First-principles data

crystal; case; method; remark; thermochemical threshold energy at 0 K [eV]
gas-phase dissociative ionization e⁻ + InMeBr2 → InBr2⁺ + CH3 + 2 e⁻; -; PBE0-D3(BJ)//ωB97X-D3(BJ); not checked against measurements; 10.33
gas-phase dissociative electron attachment e⁻ + AlEt2Cl → AlEt2⁻ + Cl; -; r2SCAN-D4//ωB97X-D3(BJ); not checked against measurements; 4.36
gas-phase dissociative ionization e⁻ + InH(NEtMe) → In(NEtMe) + H⁺ + 2 e⁻; -; PBE0-D3(BJ)//ωB97X-D3(BJ); not checked against measurements; 14.69
gas-phase ion-pair formation e⁻ + BMe2(OSiH3) → BMe(OSiH3)⁺ + CH3⁻ + e⁻; -; r2SCAN-D4//ωB97X-D3(BJ); not checked against measurements; 9.86
the gas-phase dissociative electron attachment e⁻ + BHEt2 → BHEt⁻ + C2H5; -; r2SCAN-D4//ωB97X-D3(BJ); "not checked against measurements; a ground state's spin is unsure"; 3.96
gas-phase dissociative electron attachment e⁻ + GeMe2I2 → GeMe2I⁻ + I; -; PBE0-D3(BJ)//ωB97X-D3(BJ); not checked against measurements; 0.81
the gas-phase dissociative electron attachment e⁻ + HfCl3(NC4H8) → HfCl3 + NC4H8⁻; ligand: pyrrolidino; PBE0-D3(BJ)//ωB97X-D3(BJ); not checked against measurements; 3.66
electron-impact cracking of ZrCl3(NCO) gas to ZrCl3⁺ + NCO + 2e⁻; -; ωB97M-V//ωB97X-D3(BJ); not checked against measurements; 12.85
the gas-phase ion-pair formation e⁻ + ZnMe(NiPr2) → Zn(NiPr2)⁺ + CH3⁻ + e⁻; -; PBE0-D3(BJ)//ωB97X-D3(BJ); "not checked against measurements; a ground state's spin is unsure"; 10.07
CF3⁻ formation by electron attachment to gas-phase CF4 with loss of a neutral fluorine atom; -; CCSD(T)//ωB97X-D3(BJ); not checked against measurements; 3.80
gas-phase dissociative ionization e⁻ + acnac → CH3C(O)CHC(CH3)N⁺ (rearranged) + CH3 + 2 e⁻; parent molecule: the neutral radical of the 4-methylamino-3-penten-2-onato ligand; r2SCAN-D4//ωB97X-D3(BJ); not checked against measurements; 8.57
gas-phase ion-pair formation e⁻ + Hdmamp → (CH3)2NCHC(CH3)2OH⁺ + H⁻ + e⁻; parent molecule: 1-dimethylamino-2-methyl-2-propanol; ωB97M-V//ωB97X-D3(BJ); not checked against measurements; 8.28
gas-phase dissociative ionization e⁻ + MoO2(acac) → MoO2 + acac⁺ (rearranged) + 2 e⁻; acac: acetylacetonato; r2SCAN-D4//ωB97X-D3(BJ); not checked against measurements; 13.58
SnCl2(NH2)⁺ + Cl + 2e⁻ channel in electron ionization of gaseous SnCl3(NH2); -; PBE0-D3(BJ)//ωB97X-D3(BJ); not checked against measurements; 11.56
gas-phase dissociative ionization e⁻ + AcOMe → CH3C(O)OCH2⁺ + H + 2 e⁻; parent molecule: methyl acetate; PBE0-D3(BJ)//ωB97X-D3(BJ); -; 11.39
the gas-phase dissociative electron attachment e⁻ + AlH2Et → AlHEt⁻ + H; -; PBE0-D3(BJ)//ωB97X-D3(BJ); not checked against measurements; 2.48
WCl3⁺ + H + 2e⁻ channel in electron ionization of gaseous WHCl3; -; ωB97M-V//ωB97X-D3(BJ); "not checked against measurements; a ground state's spin is unsure"; 11.13
gas-phase dissociative ionization e⁻ + BH2Me → BHMe + H⁺ + 2 e⁻; -; B2GP-PLYP-D3(BJ)//ωB97X-D3(BJ); not checked against measurements; 17.94
gas-phase ion-pair formation e⁻ + HfCp2F → HfCp2⁺ + F⁻ + e⁻; -; ωB97M-V//ωB97X-D3(BJ); not checked against measurements; 8.78
the gas-phase dissociative ionization e⁻ + TiCp(OMe) → Ti(OMe)⁺ + Cp + 2 e⁻; -; B2GP-PLYP-D3(BJ)//ωB97X-D3(BJ); not checked against measurements; 10.71
gas-phase DEA channel TaCl5(AsH3) + e⁻ → TaCl5⁻ + AsH3; -; B2GP-PLYP-D3(BJ)//ωB97X-D3(BJ); not checked against measurements; -1.80
the gas-phase dissociative ionization e⁻ + ZnMe(GeH3) → ZnMe⁺ + GeH3 + 2 e⁻; -; CCSD(T)//ωB97X-D3(BJ); not checked against measurements; 10.21
gas-phase ion-pair formation e⁻ + MeNH2 → CH2NH2⁺ + H⁻ + e⁻; parent molecule: methylamine; PBE0-D3(BJ)//ωB97X-D3(BJ); not checked against measurements; 9.56
the gas-phase dissociative ionization e⁻ + IrO2(OH) → IrO2⁺ + OH + 2 e⁻; -; PBE0-D3(BJ)//ωB97X-D3(BJ); not checked against measurements; 14.11
the gas-phase dissociative electron attachment e⁻ + CCl2BrI → CCl2Br + I⁻; -; PBE0-D3(BJ)//ωB97X-D3(BJ); not checked against measurements; -1.44
gas-phase dissociative electron attachment e⁻ + HfCp(OMe)3 → HfCp(OMe)2 + OCH3⁻; -; ωB97M-V//ωB97X-D3(BJ); not checked against measurements; 3.39
gas-phase DEA channel ZrCl2(OH)2 + e⁻ → ZrCl2(OH)⁻ + OH; -; B2GP-PLYP-D3(BJ)//ωB97X-D3(BJ); not checked against measurements; 4.44
the gas-phase ion-pair formation e⁻ + CoOI → CoI⁺ + O⁻ + e⁻; -; ωB97M-V//ωB97X-D3(BJ); "not checked against measurements; unsure, as CCSD(T) disagrees"; 10.68
the gas-phase dissociative electron attachment e⁻ + Si(OEt)2 → Si(OEt)⁻ + OEt; -; r2SCAN-D4//ωB97X-D3(BJ); "not checked against measurements; a structure keeps a stray imaginary mode"; 3.87
electron ionization of gaseous LiI with loss of a neutral iodine atom to leave Li⁺ + 2e⁻; -; r2SCAN-D4//ωB97X-D3(BJ); not checked against measurements; 8.86
electron-impact ion-pair formation from gas-phase RuCl3(OH) giving RuCl2(OH)⁺ and Cl⁻; -; ωB97M-V//ωB97X-D3(BJ); not checked against measurements; 8.18
neutral Cl-loss channel leading to the loose ion–neutral complex [AlCl2·THF]⁻ in gas-phase DEA to AlCl3·THF; thf: tetrahydrofuran; r2SCAN-D4//ωB97X-D3(BJ); not checked against measurements; 4.05